{"formula": "PtCoB2", "sg": "Pmn21", "case": "on the lattice of FeCoB2", "xc": "r²SCAN+rVV10", "DOS near EF (about ±0.2 eV) [states/eV per atom]": 0.505}